DFT results

aqueous conversion of [Cd(H2O2)(OH)2(H2O)3] (octahedral, singlet, ligand bound by 1 OH, protonated at O and coordinated O) to [Cd(HO2)(OH)(H2O)4] (octahedral, singlet, ligand bound by 1 O, protonated at O), balanced by liquid water; ligand, in any protonation state: peroxide | ωB97M-V/SMD//B3LYP-D4 with 12 explicit outer waters and a learned potential's vibrations (remark: not checked against measurements; unsure by about 10 kJ/mol; a species often fell apart among outer waters) | standard Gibbs energy change at 25 °C 13.0 kJ/mol
substitutional defect (CN)_Te in an unsupported 2H-MoTe2 monolayer | HSE06 (remark: a lower bound, as the guest's own compounds aren't counted; not checked against measurements) | formation energy when neutral (Mo-rich, with C from graphite and N from N2 gas) 2.16 eV | formation energy when neutral (Te-rich, with C from graphite and N from N2 gas) 2.66 eV
the reaction RhH(CO)4(g) → Rh(s) + 4 CO(g) + 1/2 H2(g) | rev-vdW-DF2 (remark: this method missed its lab check, putting depositions too far uphill) | electronic reaction energy 2.29 eV | reaction free energy with each gas at 1 bar (200 °C) -0.11 eV | reaction free energy with each gas at 1 bar (300 °C) -0.57 eV | reaction free energy with each gas at 1 bar (400 °C) -1.02 eV
polar orthorhombic Hf0.5Zr0.5O2 (space group Pca2_1) with 3.12% of the cations replaced by Al and 3.12% by Ta, zero stress, single Hf15Zr15AlTaO64 SQS, homogeneous polarization switching via Pbcm, O ions crossing the cation planes | r²SCAN+rVV10 (remark: this method missed its lab check; real films switch at far lower fields) | intrinsic coercive field from the path's steepest slope (forward) 14.0 MV/cm | intrinsic coercive field from the path's steepest slope (backward) 14.1 MV/cm
gaseous Se(NH2)2, name: diamidoselenium | CCSD(T)//ωB97X-D3(BJ) (remark: not checked against measurements) | vertical ionization energy 8.94 eV | adiabatic ionization energy 8.10 eV
wurtzite ZnO co-doped with Li (25% of cation sites) and Sc (25% of cation sites), cell and ions relaxed to zero stress, single Zn24Li12Sc12O48 SQS cell | PBEsol (remark: the same calculation in r2SCAN+rVV10 missed its lab check) | optical permittivity perpendicular to c 4.12 | optical permittivity along c 4.24
bare (111)-oriented copper surface, ordered monolayer of the phosphonic acid C6H7O3P (R-PO(OH)2 → RPO3* + H2, R = phenyl), Γ = 3.64 molecules nm⁻², 1/cell | rev-vdW-DF2 (remark: this kind of calculation missed its lab check; such changes were mostly too negative) | change in work function on coating -0.84 eV
bare Si(100), with buckled dimers (p(2×2)), N atom (bonded to 2 C and Ta; one of 3 alike) of intact adsorbed Ta(NMe2)5, coverage 0.85 per nm² | r²SCAN on r²SCAN+rVV10 geometries (remark: partly dissociated, with a bond stretched by over 18%; at best metastable, as a reacted form is lower; less sure, as electrons probably drifted into a level that the hole pulls down) | Bader charge of N (with the core hole, counting its charge) -1.19 e | adsorbate's gain of Bader electrons with the core hole (which overstates the charge transfer) 0.35
AlN(10-10) with one NH2 on each top Al and one H on each top N, with adsorbed HCl, coverage 1.08 per nm², reacted: split into Cl (unbound) and H (on N), 1 Cl-H bond opened | HSE06-D3//r²SCAN+rVV10 (remark: not checked against measurements; other products may be lower) | reactive adsorption energy from the gas (negative if exothermic) -1.58 eV
FeSi-type RuSi (P213), interstitial B | r²SCAN with HSE06 band edges (remark: a lower state may be missing; this method missed its lab check) | highest stable charge 3 e | lowest stable charge 0.00 e
reaction O2* → 2 O* on Ir(111) precovered with 1.9 (MeCp) per nm², slab cell with a surface area of 1.61 nm² | r²SCAN+rVV10//rev-vdW-DF2 (remark: the same calculation in rev-vdW-DF2 missed its lab check on clean surfaces' barriers; any barrier to entering the layer is left out) | energy of the transition state relative to the gas-phase reactant -1.54 eV
the gas-phase dissociative electron attachment e⁻ + CuCl(CO) → Cu(CO)⁻ (as loosely held pieces) + Cl | PBE0-D3(BJ)//ωB97X-D3(BJ) (remark: not checked against measurements; a ground state's spin is unsure) | thermochemical threshold energy at 0 K 4.25 eV